reaction WF$_3$Cl(g) + e⁻ → WF$_2$Cl⁺(g) + F(g) + 2e⁻
functional: ωB97M-V//ωB97X-D3(BJ)
remark: not checked against measurements; a ground state's spin is unsure
0 K thermochemical threshold energy: 13.59 eV

gas-phase ion-pair formation e⁻ + CoEt(CO)3 → Co(CO)3⁻ + C2H5⁺ + e⁻
functional: r2SCAN-D4//ωB97X-D3(BJ)
remark: not checked against measurements; the double hybrid and the other functionals disagree
0 K thermochemical threshold energy: 8.12 eV

gas-phase dissociative electron attachment e⁻ + Ta(NEtMe)2 → Ta(NEtMe)⁻ + NEtMe
functional: ωB97M-V//ωB97X-D3(BJ)
remark: not checked against measurements
0 K thermochemical threshold energy: 3.75 eV

the gas-phase dissociative electron attachment e⁻ + CH2NH2 → CH2=NH + H⁻, parent molecule: aminomethyl radical
functional: PBE0-D3(BJ)//ωB97X-D3(BJ)
remark: not checked against measurements
0 K thermochemical threshold energy: 1.16 eV

process SiCl$_3$(NSi$_2$H$_6$)(g) + e⁻ → SiCl$_3$(g) + NSi$_2$H$_6$⁺(g, rearranged) + 2e⁻
functional: CCSD(T)//ωB97X-D3(BJ)
remark: not checked against measurements
0 K thermochemical threshold energy: 10.82 eV

gas-phase dissociative electron attachment e⁻ + As(OEt)2 → As(OEt)⁻ + OEt
functional: PBE0-D3(BJ)//ωB97X-D3(BJ)
remark: not checked against measurements; a structure keeps a stray imaginary mode
0 K thermochemical threshold energy: 2.01 eV

gas-phase dissociative electron attachment e⁻ + SnMe3(NMe2) → SnMe3 + NMe2⁻
functional: PBE0-D3(BJ)//ωB97X-D3(BJ)
remark: not checked against measurements
0 K thermochemical threshold energy: 2.17 eV

gas-phase DEA reaction NFBr + e⁻ → NF⁻ + Br
functional: CCSD(T)//ωB97X-D3(BJ)
remark: not checked against measurements
0 K thermochemical threshold energy: 1.21 eV

the gas-phase ion-pair formation e⁻ + SiF(OH) → SiF⁺ + OH⁻ + e⁻
functional: r2SCAN-D4//ωB97X-D3(BJ)
remark: not checked against measurements
0 K thermochemical threshold energy: 11.31 eV

the gas-phase dissociative ionization e⁻ + Hf(OMe)4(AsH3) → Hf(OMe)4 + AsH3⁺ + 2 e⁻
functional: B2GP-PLYP-D3(BJ)//ωB97X-D3(BJ)
remark: not checked against measurements
0 K thermochemical threshold energy: 9.81 eV

gas-phase electron-impact dissociative ionization InH + e⁻ → In⁺ + H + 2e⁻
functional: ωB97M-V//ωB97X-D3(BJ)
remark: not checked against measurements
0 K thermochemical threshold energy: 8.24 eV

the gas-phase dissociative electron attachment e⁻ + ScCl2(OiPr) → ScCl(OiPr)⁻ + Cl
functional: PBE0-D3(BJ)//ωB97X-D3(BJ)
remark: not checked against measurements
0 K thermochemical threshold energy: 4.34 eV

dissociative attachment process e + RuCl(NH2) → Cl⁻ + Ru(NH2) in the gas phase
functional: CCSD(T)//ωB97X-D3(BJ)
remark: not checked against measurements
0 K thermochemical threshold energy: 0.66 eV

gas-phase dissociative ionization e⁻ + MoO2Cl(OiPr) → MoOCl(OiPr) + O⁺ + 2 e⁻
functional: r2SCAN-D4//ωB97X-D3(BJ)
remark: not checked against measurements
0 K thermochemical threshold energy: 20.35 eV

process NbFCl$_3$(g) + e⁻ → NbFCl$_2$(g) + Cl⁺(g) + 2e⁻
functional: B2GP-PLYP-D3(BJ)//ωB97X-D3(BJ)
remark: not checked against measurements
0 K thermochemical threshold energy: 16.98 eV

the gas-phase dissociative ionization e⁻ + SeI → Se⁺ + I + 2 e⁻
functional: r2SCAN-D4//ωB97X-D3(BJ)
remark: not checked against measurements
0 K thermochemical threshold energy: 11.93 eV

gas-phase dissociative electron attachment e⁻ + HfCpCl → HfCp⁻ + Cl
functional: PBE0-D3(BJ)//ωB97X-D3(BJ)
remark: not checked against measurements; a ground state's spin is unsure
0 K thermochemical threshold energy: 4.98 eV

process WOF(g) + e⁻ → WO(g) + F⁺(g) + 2e⁻
functional: ωB97M-V//ωB97X-D3(BJ)
remark: not checked against measurements; a ground state's spin is unsure
0 K thermochemical threshold energy: 23.20 eV

the gas-phase dissociative electron attachment e⁻ + CF3CHF → CF3CF + H⁻, parent molecule: 1,2,2,2-tetrafluoroethyl radical
functional: ωB97M-V//ωB97X-D3(BJ)
remark: not checked against measurements
0 K thermochemical threshold energy: 3.29 eV

gas-phase ion-pair formation e⁻ + Ga(OMe)3 → Ga(OMe)2⁻ + OCH3⁺ (rearranged) + e⁻
functional: CCSD(T)//ωB97X-D3(BJ)
remark: not checked against measurements
0 K thermochemical threshold energy: 8.79 eV

gas-phase dissociative electron attachment e⁻ + MoO2(NEt2) → MoO2 + NEt2⁻
functional: B2GP-PLYP-D3(BJ)//ωB97X-D3(BJ)
remark: not checked against measurements
0 K thermochemical threshold energy: 3.37 eV

the gas-phase dissociative electron attachment e⁻ + SiMe3(tBu) → SiMe3 + tBu⁻
functional: B2GP-PLYP-D3(BJ)//ωB97X-D3(BJ)
remark: not checked against measurements
0 K thermochemical threshold energy: 3.61 eV

polar dissociation of an isolated TaCl$_3$I molecule to TaCl$_3$⁺ and I⁻ by electron impact
functional: ωB97M-V//ωB97X-D3(BJ)
remark: not checked against measurements
0 K thermochemical threshold energy: 7.50 eV

gas-phase dissociative electron attachment e⁻ + BH2(vinyl) → BH(vinyl)⁻ (rearranged) + H
functional: CCSD(T)//ωB97X-D3(BJ)
remark: not checked against measurements
0 K thermochemical threshold energy: 2.13 eV

gas-phase dissociative electron attachment e⁻ + Hf(OMe) → Hf + OCH3⁻
functional: B2GP-PLYP-D3(BJ)//ωB97X-D3(BJ)
remark: not checked against measurements; an atom's spin-orbit lowering may be too small
0 K thermochemical threshold energy: 3.80 eV

gas-phase DEA reaction Al(O)H + e⁻ → AlH⁻ + O
functional: PBE0-D3(BJ)//ωB97X-D3(BJ)
remark: not checked against measurements
0 K thermochemical threshold energy: 4.70 eV

gas-phase DEA reaction SnCl$_2$I + e⁻ → SnClI + Cl⁻
functional: B2GP-PLYP-D3(BJ)//ωB97X-D3(BJ)
remark: not checked against measurements
0 K thermochemical threshold energy: -1.61 eV

the gas-phase dissociative electron attachment e⁻ + SbI2 → SbI + I⁻
functional: ωB97M-V//ωB97X-D3(BJ)
remark: not checked against measurements
0 K thermochemical threshold energy: -0.99 eV

gas-phase dissociative ionization e⁻ + SiMe(OEt)2 → SiMe(OEt) + OEt⁺ (rearranged) + 2 e⁻
functional: CCSD(T)//ωB97X-D3(BJ)
remark: not checked against measurements
0 K thermochemical threshold energy: 9.66 eV

gas-phase dissociative electron attachment e⁻ + Hdmap → (CH3)2NCH2CHCH3⁻ + OH, parent molecule: 1-dimethylamino-2-propanol
functional: ωB97M-V//ωB97X-D3(BJ)
remark: not checked against measurements
0 K thermochemical threshold energy: 4.05 eV

gas-phase DEA reaction RuO(OH) + e⁻ → Ru(OH)⁻ + O
functional: CCSD(T)//ωB97X-D3(BJ)
remark: not checked against measurements; some of this molecule's thresholds have a large triples correction; a ground state's spin is unsure
0 K thermochemical threshold energy: 4.31 eV

reaction HNiPr$_2$(g) + e⁻ → (CH$_3$)$_2$CHNHCH(CH$_2$)CH$_3$⁺(g, rearranged) + H⁻(g) + e⁻, parent molecule: diisopropylamine
functional: B2GP-PLYP-D3(BJ)//ωB97X-D3(BJ)
remark: not checked against measurements
0 K thermochemical threshold energy: 7.97 eV